[LDA] MgSnCS(11-20) surface (space group R3m, #160), 3.8 Å slab: EA = 4.50 eV
[CHGNet 0.3.0 (machine-learned potential)] L10 PdAu(110) surface, 8.0 Å slab: γ_surf = 0.77 J m-2